DFT (r2SCAN) predicts that CsKNa2C4 in Pmm2 has a mean separation ⟨d⟩ between cesium and its 10 closest neighbors of 3.404 Å. DFT (r2SCAN) gives FrCsRhF5 in Pmmm a mean separation ⟨d⟩ between cesium and its 10 closest neighbors of 3.136 Å.